PET-OMat-S (machine-learned potential) gives Bi substituting for Si in PtSi2 in Pnnm (1 in 16) a ΔE_sub of 0.97 eV.
r²SCAN+SOC gives a substitutional As impurity at the Si site (AsSi) in Cu₇Si in Fm3̄m (1 in every 4 substituted) (remark: doubtful: it includes the strain energy of another functional's geometry) a ΔE_sub of 0.66 eV.
DFT (LDA) gives a substitutional Pb impurity at the Ag site (PbAg) (6-fold site) in BaAg₂Bi₂ in P1̄ (1 in every 12 substituted) (remark: doubtful: it includes the strain energy of another functional's geometry) a ΔE_sub of 0.55 eV.
r²SCAN+D3(BJ) gives O substituting for F (next to 1 Au) in CuAuF5 in C2/c (1 in 20) a ΔE_sub of 2.60 eV.
OFR2 predicts that Sb substituting for Sn in RhSn2 in Fm-3m (1 in 16) (remark: doubtful: it includes the strain energy of another functional's geometry) has a ΔE_sub of 0.03 eV.
rVV10 predicts that Sb substituting for Se (next to 3 Sn) in SnPtS3Se in Cm (1 in 6) has a ΔE_sub of 1.55 eV.
MS-B86bl gives a substitutional Cl impurity at the O site (ClO) (5-fold site) in Rb₂Sb₂Al₂O₇ in P3̄m1 (1 in every 14 substituted) (remark: doubtful: it includes the strain energy of another functional's geometry) a ΔE_sub of 2.77 eV.
DFT (r2SCAN) predicts that a substitutional Hf impurity at the Sc site (HfSc) in CaMgScIn in F4̄3m (1 in every 8 substituted) has a ΔE_sub of 1.19 eV.
hybrid DFT (HSE06) gives a substitutional Bi impurity at the Sb site (BiSb) (4-fold site) in Ca₂Rh₄InSb₃ in C222 (1 in every 9 substituted) a ΔE_sub of 0.81 eV.
r²SCAN+SOC gives a substitutional Te impurity at the S site (TeS) (site 1 of 2) in Zn₃S₂Se in P6₃mc (1 in every 16 substituted) (remark: doubtful: it includes the strain energy of another functional's geometry) a ΔE_sub of 1.27 eV.
optB86b-vdW gives a substitutional Mg impurity at the In site (MgIn) (site 7 of 7) in ordered In₀.₈₇₅Al₀.₁₂₅Sb in P1 (1 in every 14 substituted) (remark: doubtful: it includes the strain energy of another functional's geometry) a ΔE_sub of -0.20 eV.
DFT (r2SCAN) gives Ca substituting for La in LaPd2Sb2 in Cmme (1 in 6) a ΔE_sub of 1.06 eV.
MACE-MPA-0 (machine-learned potential) predicts that B substituting for N (site 1 of 5) in Hf3TiN4 in C2/m (1 in 24) has a ΔE_sub of 1.88 eV.
hybrid DFT (HSE06) gives a substitutional Sn impurity at the Al site (SnAl) in ZrNb₂Al in P4/mmm (1 in every 8 substituted) a ΔE_sub of -0.20 eV.
r²SCAN+SOC predicts that a substitutional S impurity at the Te site (STe) in kesterite-type Cu₂ZnGeTe₄ (1 in every 16 substituted) (remark: doubtful: it includes the strain energy of another functional's geometry) has a ΔE_sub of -0.38 eV.
DFT (r2SCAN) predicts that a substitutional Si impurity at the As site (SiAs) in CaCu₂As₂ in P3̄m1 (1 in every 18 substituted) has a ΔE_sub of 1.06 eV.
hybrid DFT (HSE06) gives As substituting for Te in stannite Cu2HgSiTe4 in I-42m (1 in 16) a ΔE_sub of 1.03 eV.
hybrid DFT (HSE06) gives a substitutional Ga impurity at the Zn site (GaZn) in Ba₃Sr₃AgZn₂ in P31m (1 in every 6 substituted) a ΔE_sub of -0.51 eV.
hybrid DFT (HSE06) gives Pb substituting for Ga in InGaAsSb in Pmn21 (1 in 8) a ΔE_sub of 1.35 eV.
DFT (LDA) gives a substitutional Ga impurity at the Sb site (GaSb) in Au₃Sb₂ in Ibam (1 in every 12 substituted) (remark: doubtful: it includes the strain energy of another functional's geometry) a ΔE_sub of -0.40 eV.
DFT (PBEsol) predicts that a substitutional Sb impurity at the Nb site (SbNb) in Nb₄O₅ in P4₂/nmc (1 in every 16 substituted) has a ΔE_sub of 3.90 eV.
DFT (LDA) predicts that a substitutional Sb impurity at the S site (SbS) (site 2 of 3) in orthorhombic Cu₃AsS₄ (1 in every 16 substituted) (remark: doubtful: it includes the strain energy of another functional's geometry) has a ΔE_sub of 1.75 eV.
r²SCAN+SOC predicts that a substitutional Ba impurity at the Sr site (BaSr) (site 2 of 2) in Sr₃TaAl₂O₉ in P3̄m1 (1 in every 9 substituted) (remark: doubtful: it includes the strain energy of another functional's geometry) has a ΔE_sub of 0.55 eV.
DFT (LDA) gives a substitutional Au impurity at the Nb site (AuNb) in D022 niobium trialuminide (1 in every 9 substituted) (remark: doubtful: it includes the strain energy of another functional's geometry) a ΔE_sub of 2.01 eV.